Calculated properties

We ran AM05 on the (001) surface of ZrTiO4 (C2/m) (6.5 Å film) and found that its electron affinity is 4.6 eV.

We ran HSE06@PBE on Ga3AlP2As2 (Cm) and found that its calculated smallest direct gap is 2.085 eV.

We ran MACE-MPA-0 (machine-learned potential) on M'-type dysprosium tantalate (remark: not the ground state) and found that its bulk modulus is 139 GPa.

When a two-dimensional structure of WMoS₄ (Pm) (4 ML) is calculated with PBE+D3(BJ) (remark: doubtful), the electron affinity is 4.3 eV.

We ran SevenNet-0 (machine-learned potential) on the (110) surface of full-Heusler VMn₂Al (thickness t = 6.2 Å) and found that its surface energy is 2.3 J/m².

We ran PBEsol on In₃GaN₄ (Pm) and found that its formation energy is -0.1 eV per atom.

When bromine at the sulfur position in a sheet of HfS₂ (hafnium disulfide) (1 out of 24) is calculated with PBE (remark: doubtful), the substitution energy is 0.3 eV.

When the (001) surface of LiCd (Fd-3m) (thickness t = 11.3 Å) is calculated with PBE+D3(BJ) (remark: doubtful: it includes the strain energy of another functional's geometry), the surface energy is 1.0 J/m².

We ran PBEsol on the (010) surface of FeB-type LaSi (Pnma) (4.0 Å film) and found that its ionization energy is 2.7 eV.

When platinum at the silver position in Heusler LiAg₂Sn (1 out of 16) is calculated with PET-OMAD-S (machine-learned potential), the substitution energy is -0.7 eV.

When the (100) surface of BAl₂As₂Sb (Imm2) (thickness t = 7.8 Å) is calculated with PBE+D3(BJ) (remark: doubtful: it includes the strain energy of another functional's geometry), the surface energy is 1.0 J/m².

When the (001) surface of Co₄Cu (Immm) (thickness t = 12.2 Å) is calculated with PET-OMat-S (machine-learned potential), the surface energy is 2.5 J/m².

When a sheet of Ti2CTe2 (I4/mmm) (1 layer) is calculated with LDA, the calculated band gap is 0.0 eV.

We ran PBE+D3(BJ) on a neutral missing zirconium atom in ZrTiS₄ (P-3m1) (biaxially strained by +1% in the (0001) plane, supercell of 24 atoms, pure-element chemical potentials) and found that its formation energy is 9.0 eV.

When Mg₃ZnO₄ (Pm-3m) is calculated with PBE+D3(BJ) (remark: doubtful: it includes the strain energy of another functional's geometry), the formation energy is -2.4 eV per atom.

We ran WC on Hf₄CN₂ (I4/mmm) and found that its density of states within about 0.2 eV of the Fermi level is 0.450 states/eV per atom.